First-principles data

Compound, Case, Theory, Remark, Result
amorphous InGaZnO4 of low density (5.24 g/cm³), "In atom (with a share of the trapped electrons; neighbours O at 2.12, 2.15 and 2.23 Å; nearest metal Ga at 2.72 Å; 3.9 Å from the defect) at an O vacancy holding one H (charge -1; as H on metal; the missing O was bonded to 2 In and 1 Ga; nearest metals Ga at 1.8 Å, In at 2.2 Å, In at 2.5 Å, Ga at 3.2 Å and In at 3.5 Å)", r2SCAN ΔSCF, "not checked against measurements; a learned potential made the glass; metals trap two of the electrons, and in HSE06 such forms are almost never as stable as charge +1; includes a lasting rearrangement of the glass; without the cell's charged background, about 0.2 eV higher per unit of positive charge", In 3d core-level binding energy shift relative to the In average in the defect-free film -0.33 eV
"one W atom on free-standing pristine monolayer 1H-MoS₂, at 2% biaxial tension", -, HSE06+rVV10 on r2SCAN+rVV10 geometries, the same calculation in r2SCAN+rVV10 missed its lab check; a lower state that displaces an atom of the sheet isn't counted, "binding energy at the most stable site, relative to the free atom (positive = bound) 4.31 eV"
bare C54-TiSi2(001), "surface Ti atom (bonded to 6 Si, and to 5 C of the adsorbate; 0.5 Å above the adsorbate-free surface's top heavy atom) beside intact adsorbed Pt(MeCp)Me3, coverage 0.64 per nm²", r2SCAN on r2SCAN+rVV10 geometries, "the thin slab distorts; the surface is metastable, as it has a lower form; partly dissociated, with a bond stretched by over 18%; at best metastable, as a reacted form is lower", ground-state q_Bader(Ti) 1.39 e; Bader charge of Ti with the core hole (hole charge included) 0.99 e
Mo(CH₂CHCH₂)₄* + O* → Mo(CH₂CHCH₂)₃(CH₂CHCH)* + OH* step on the (110) surface of Mo, -, harmonic transition-state theory on RPBE//rev-vdW-DF2, -, "log10 k_fwd (s⁻¹ per site, unit coverages) at 200 °C -3.8; log10 k_fwd (s⁻¹ per site, unit coverages) at 300 °C -1.1; log10 k_fwd (s⁻¹ per site, unit coverages) at 400 °C 0.9; log10 kb (s⁻¹ per site, unit coverages) at 300 °C -18.5"
N_O in amorphous In-Ga-Zn-O (In:Ga:Zn = 2:1:3), "at an O site originally bonded to Ga at 1.86 Å, Zn at 1.95 Å, Ga at 1.95 Å", HSE06 (relaxed in HSE06), "a learned potential made the glass; not checked against measurements, and a related check on crystals missed; one site in one model; the glass itself moved as HSE06 relaxed it", (−1/+1) level relative to the valence band maximum 1.51 eV
wurtzite AlN with Mg on 8.33% of the cation sites and Si on 8.33% of the cation sites, "(0001) film at -2% biaxial strain, one quasi-random Al40Mg4Si4N48 cell, single domain", PBEsol, not checked against measurements, "e33 piezoelectric coefficient 1.20 C m⁻²; e31 piezoelectric coefficient -0.74 C m⁻²; e15 piezoelectric coefficient -0.49 C m⁻²; e31,f -1.08 C m⁻²"
gaseous Al(OH)3, name: trihydroxoaluminium, binary-encounter-Bethe (BEB) theory on Hartree-Fock orbitals with an ωB97M-V threshold, not checked against measurements, ⟨σ_ion v⟩ for Maxwellian electrons at kT_e = 2 eV 7.1e-17 m³/s; ⟨σ_ion v⟩ for Maxwellian electrons at kT_e = 3 eV 8.1e-16 m³/s; ⟨σ_ion v⟩ for Maxwellian electrons at kT_e = 5 eV 6.8e-15 m³/s; ⟨σ_ion v⟩ for Maxwellian electrons at kT_e = 10 eV 4.3e-14 m³/s
"bare NiAl(110) following oxygen adsorption, 1.1 × 10¹⁴ cm⁻² O added", simulation cell with a 0.92 nm² cross-section parallel to the surface, r2SCAN+rVV10, from a provisional projection, "pre-modification mean ICOHP of the back bonds to Ni that survive, at surface Al that becomes bonded to 1 added O -1.42 eV; mean ICOHP of the intact Al–Ni back bonds after modification, for surface Al bonded to 1 added O -1.23 eV"
bare Ru(0001) slab, "O atom (bonded to 3 Ru of the surface; one of 3 alike) of reacted O3 (split into 3 × O (on Ru)), surface coverage 0.99 nm⁻²", r2SCAN ΔSCF on r2SCAN+rVV10 geometries, other products may be lower, O 1s core-level binding energy relative to EF (calibrated against one experimental peak) 530.14 eV
gaseous OsI⁻, anion of: osmium monoiodide, ωB97M-V//ωB97X-D3(BJ), -, multiplicity of the electronic ground state 5
a-SiO₂ (4.1 OH/nm²), "reaction O-H* + Mo(NtBu)2(NMe2)2 → O-Mo(NtBu)2(NMe2)* + HNMe2 (Mo(NtBu)2(NMe2)2 = bis(tert-butylimido)bis(dimethylamido)molybdenum) at a full inhibitor layer of acetic acid (bound by AcOH + OH* → C2H3O2* + H2O; 3.4 per nm²), cell footprint 1.45 nm²", optB88-vdW//r2SCAN+rVV10, not checked against measurements; one patch of a glass that a learned potential made; the slab has a lower form, ΔE_rxn (separated reactants → adsorbed products) -0.64 eV
MgCl₂(10-14) facet, "reaction Mg(CF3COO)2* → Mg vacancy + Mg(CF3COO)2(g) at a top Mg atom (originally bonded to 5 Cl), simulation cell with a 1.56 nm² cross-section parallel to the surface", HSE06-D3(BJ)//r2SCAN+rVV10, not checked against measurements, desorption energy of the volatile etch product 3.13 eV
clean GaN(10-10) surface with an adsorbed Ta_3 cluster, "lowest-lying isomer found, unreacted with the support", PBEsol, the same calculation in r2SCAN+rVV10 missed its lab check; rests on an intact structure that is metastable against reacting with the surface; the flat form isn't level, "energy gain per atom on clustering of isolated adatoms (positive if clustering is favorable) 0.17 eV; reaction energy for cluster(N) → cluster(N−1) + isolated adatom, all adsorbed 0.95 eV; formation energy per atom with respect to bulk metal 2.22 eV; Eb = (E_slab + n E_atom − E_cluster/slab)/n 6.71 eV"
gaseous TaF5 in the saturated vapor over solid Ta4F20, "molecular crystal, space group C2/m, 1 formula unit per primitive cell", r2SCAN-D4//rev-vdW-DF2, the same calculation in rev-vdW-DF2 missed its lab check on differences between like compounds; melting and decomposition are ignored; a very soft mode may overstate the entropy and pressure, mole fraction at T(P_vap = 1 Torr) 0.0033
Al at the Ir Σ11 (113) symmetric tilt GB with [1-10] tilt axis (fcc), "replacing iridium 2.3 Å from the grain-boundary plane, one solute atom for every 0.86 nm²", r2SCAN, this method missed its lab check, energy of the segregated solute minus that of the solute on a substitutional site in bulk Ir 0.06 eV
"Ni-terminated δ-Ni2Si(001) with a flat, clean surface", "(Si) subsurface layer 0.64 Å below the top layer as cut, p(1×1) cell", r2SCAN, -, "change in the topmost interlayer distance, relative to its unrelaxed value -31.3 %"